At the HISS level, the (101) surface plane of In3La5 in I4/mcm (13.8 Å thick) shows a near-Fermi-level density of states (DOS, window half-width ≈ 0.2 eV) of 0.720 states/eV per atom. At the DFT-PBEsol level, AgHf6Sb2 in P-62m shows a near-Fermi-level density of states (DOS, window half-width ≈ 0.2 eV) of 0.631 states/eV per atom, a Hill-averaged shear modulus G_H of 61.88 GPa, a VRH-averaged elastic modulus E of 160.4 GPa, a c11 of 216.5 GPa, a c12 of 97.08 GPa and a c13 of 99.12 GPa. According to optB86b-vdW, AlTa in I41/amd has a near-Fermi-level density of states (DOS, window half-width ≈ 0.2 eV) of 0.584 states/eV per atom and a mean carrier speed at the Fermi energy of 4.847 10⁵ m/s. According to DFT-r2SCAN, the (110) surface of CuInSn in F-43m (13.4 Å film) has a near-Fermi-level density of states (DOS, window half-width ≈ 0.2 eV) of 0.298 states/eV per atom. According to r²SCAN+SOC, the (100) surface plane of Ba2O in P4/nmm (5.1 Å thick) has a near-Fermi-level density of states (DOS, window half-width ≈ 0.2 eV) of 1.086 states/eV per atom. According to DFT-HSE06, a slab model of the (10-10) surface of Sn2Al3PtCa3 (film thickness ~12 Å, plane indexed on the ordered lattice, Sr replacing the outermost Ca atoms) has a near-Fermi-level density of states (DOS, window half-width ≈ 0.2 eV) of 0.360 states/eV per atom. According to DFT-HSE06, SmPdP in P63/mmc has a near-Fermi-level density of states (DOS, window half-width ≈ 0.2 eV) of 0.967 states/eV per atom, a spin polarisation near the Fermi level of 90.34 % and a largest atomic spin magnetic moment of 5.194 μ_B. At the DFT-PBEsol level, the (110) surface plane of AuNiPd2 in P4/mmm (3.9 Å thick) shows a near-Fermi-level density of states (DOS, window half-width ≈ 0.2 eV) of 1.335 states/eV per atom, a spin polarisation near the Fermi level of -65.27 % and a largest atomic spin magnetic moment of 1.002 μ_B. At the DFT-HSE06 level, a slab model of the (0001) surface of PdCo3 (approximately 8 Å thick, with Cu on the outermost Pd sites) shows a near-Fermi-level density of states (DOS, window half-width ≈ 0.2 eV) of 0.251 states/eV per atom, a spin polarisation near the Fermi level of -22.43 % and a largest atomic spin magnetic moment of 2.203 μ_B. At the DFT-HSE06 level, the (100) surface plane of ordered Hf0.4Zr0.6C in C2/m (9.5 Å thick) shows a near-Fermi-level density of states (DOS, window half-width ≈ 0.2 eV) of 0.310 states/eV per atom. At the rev-vdW-DF2 level, the (110) surface plane of CuPdHf2 in P4/mmm (9.2 Å thick) shows a near-Fermi-level density of states (DOS, window half-width ≈ 0.2 eV) of 1.095 states/eV per atom. At the DFT-PBEsol level, the (11-20) surface plane of GaMg in P-6m2 (4.7 Å thick) shows a near-Fermi-level density of states (DOS, window half-width ≈ 0.2 eV) of 0.394 states/eV per atom. According to DFT-HSE06, the (100) surface plane of Au3Pt in I4/mmm (6.2 Å thick) has a near-Fermi-level density of states (DOS, window half-width ≈ 0.2 eV) of 0.255 states/eV per atom. At the DFT-PBEsol level, the (110) surface of Fe4CoPd2Ni in P4mm (3.7 Å film) shows a near-Fermi-level density of states (DOS, window half-width ≈ 0.2 eV) of 0.979 states/eV per atom, a spin polarisation near the Fermi level of -60.83 % and a largest atomic spin magnetic moment of 3.068 μ_B. At the DFT-r2SCAN level, the (100) surface plane of Mo5V in Cmmm (4.4 Å thick) (remark: doubtful) shows a near-Fermi-level density of states (DOS, window half-width ≈ 0.2 eV) of 1.117 states/eV per atom. At the DFT-PBEsol level, ordered Ga0.75Al0.25P0.25Sb0.75 in P3m1 shows a near-Fermi-level density of states (DOS, window half-width ≈ 0.2 eV) of 0.030 states/eV per atom, a Hill-averaged shear modulus G_H of 33.10 GPa, a VRH-averaged elastic modulus E of 83.53 GPa, a c11 of 106.9 GPa, a c12 of 39.37 GPa and a c13 of 27.12 GPa. At the optB88-vdW level, a slab model of the (110) surface of InZnSr4 (approximately 8 Å thick, with Cd on the outermost In sites) shows a near-Fermi-level density of states (DOS, window half-width ≈ 0.2 eV) of 0.844 states/eV per atom. At the DFT-HSE06 level, AlNi4Fe in C2/m shows a near-Fermi-level density of states (DOS, window half-width ≈ 0.2 eV) of 0.265 states/eV per atom, a spin polarisation near the Fermi level of -9.98 % and a largest atomic spin magnetic moment of 3.404 μ_B. At the DFT (LDA) level, the (10-11) surface plane of Sn4AgRh2 in R-3m (10.9 Å thick) shows a near-Fermi-level density of states (DOS, window half-width ≈ 0.2 eV) of 0.643 states/eV per atom. At the DFT-PBEsol level, the (100) surface plane of Sn2AuPtSr in P4/nmm (9.4 Å thick) (remark: doubtful) shows a near-Fermi-level density of states (DOS, window half-width ≈ 0.2 eV) of 0.516 states/eV per atom. According to HISS, the (110) surface plane of AlRu4Nb3 in P4/mmm (8.7 Å thick) (remark: doubtful) has a near-Fermi-level density of states (DOS, window half-width ≈ 0.2 eV) of 0.358 states/eV per atom. At the rev-vdW-DF2 level, the (100) surface plane of PtCuCaGe2 in I-4m2 (8.4 Å thick) shows a near-Fermi-level density of states (DOS, window half-width ≈ 0.2 eV) of 0.476 states/eV per atom. According to WC, the (001) surface of TiCuSb in I4/mmm (20.1 Å film) has a near-Fermi-level density of states (DOS, window half-width ≈ 0.2 eV) of 0.683 states/eV per atom. At the r²SCAN+rVV10 level, the (100) surface plane of IrLaMgSi2 in I-4m2 (8.2 Å thick) shows a near-Fermi-level density of states (DOS, window half-width ≈ 0.2 eV) of 0.620 states/eV per atom. According to optB88-vdW, Sn2PdLa in Cmcm has a near-Fermi-level density of states (DOS, window half-width ≈ 0.2 eV) of 0.458 states/eV per atom. At the DFT-r2SCAN level, the (11-20) surface plane of Sn2Si7C in R3m (7.7 Å thick) shows a near-Fermi-level density of states (DOS, window half-width ≈ 0.2 eV) of 0.310 states/eV per atom. At the DFT (LDA) level, the (110) surface plane of AgPt5 in P4/mmm (9.8 Å thick) shows a near-Fermi-level density of states (DOS, window half-width ≈ 0.2 eV) of 1.540 states/eV per atom. According to DFT-r2SCAN, the (10-11) surface plane of Ga3Ba in P63/mmc (14.5 Å thick) has a near-Fermi-level density of states (DOS, window half-width ≈ 0.2 eV) of 0.571 states/eV per atom. According to vdW-DF-C09, a (11-20) film of IrRhZn4Si2 (about 8 Å thick, with Pt for the outermost Ir) has a near-Fermi-level density of states (DOS, window half-width ≈ 0.2 eV) of 0.201 states/eV per atom. According to DFT-r2SCAN, the (100) surface plane of Sc3SiSe2 in Immm (7.6 Å thick) has a near-Fermi-level density of states (DOS, window half-width ≈ 0.2 eV) of 0.495 states/eV per atom. According to DFT-r2SCAN, the (110) surface plane of GaNiRuMg in F-43m (6.3 Å thick) has a near-Fermi-level density of states (DOS, window half-width ≈ 0.2 eV) of 0.786 states/eV per atom. At the PBEsol+D3(BJ) level, the (100) surface plane of Mg5Sb in Cmmm (6.6 Å thick) shows a near-Fermi-level density of states (DOS, window half-width ≈ 0.2 eV) of 0.444 states/eV per atom.